- AlCl$_{2}$(a) → AlCl(a) + Cl(a) on IrAl(110)-Al/Ir: rev-vdW-DF2 (remark: this method missed its lab check) reaction barrier measured from the adsorbed reactant 0.27 eV
- H loss from Si$_{3}$H$_{8}$* to give SiH$_{3}$SiH$_{2}$SiH$_{2}$* and H* on the Si-terminated (112) facet of tetragonal-phase MoSi$_{2}$ already carrying 12.1 O adatoms per nm², 1.24 nm² cell: r2SCAN+rVV10//rev-vdW-DF2 (remark: the same calculation in rev-vdW-DF2 missed its lab check on clean surfaces' barriers; the surface itself rearranges; the layer has a lower arrangement that the search missed; may include a further rebuilding of the surface; the saddle is mainly another motion than the bond's breaking) reaction barrier measured from the adsorbed reactant 0.65 eV, reverse E$_{a}$ relative to isolated adsorbed products 1.07 eV
- surface decomposition of CH$_{2}$NH$_{2}$* to CHNH$_{2}$* + H* on the Si termination of TaSi$_{2}$(10-12): rev-vdW-DF2 (remark: this method missed its lab check) reaction barrier measured from the adsorbed reactant 1.23 eV
- CH$_{2}$C(CH$_{2}$)NC(CH$_{2}$)N* → CH$_{2}$C(CH$_{2}$)N* + CH$_{2}$CN* reaction on nickel-terminated δ-Ni$_{2}$Si(100) (axes b < a < c): RPBE//rev-vdW-DF2 reaction barrier measured from the adsorbed reactant 0.96 eV
- SiHF$_{2}$* decomposition to SiHF* + F* on the Si termination of C49-TiSi$_{2}$(021) in the a < c < b cell setting: r2SCAN+rVV10//rev-vdW-DF2 (remark: the same calculation in rev-vdW-DF2 missed its lab check) reaction barrier measured from the adsorbed reactant 0.87 eV
- the reaction CCO* → C2* + O* on Ir(211): optB88-vdW//rev-vdW-DF2 (remark: the same calculation in rev-vdW-DF2 missed its lab check) reaction barrier measured from the adsorbed reactant 1.70 eV
- reaction Rh(cyclo[CH2CH2CHCHCH2CHCHCH])(Cp)* → Rh(Cp)* + cyclo[CH2CH2CHCHCH2CHCHCH]* on Rh(211): rev-vdW-DF2 (remark: this method missed its lab check; the barrier may be far too high, as the path may not begin at the reactant's lowest pose) reaction barrier measured from the adsorbed reactant 0.91 eV
- Al(N(CH$_{3}$)$_{2}$)2F* → Al(N(CH$_{3}$)$_{2}$)2* + F* on the Al/Co-terminated CoAl(110) surface: rev-vdW-DF2 (remark: this method missed its lab check) reaction barrier measured from the adsorbed reactant 0.92 eV, E$_{TS}$ relative to the gas-phase reactant -1.66 eV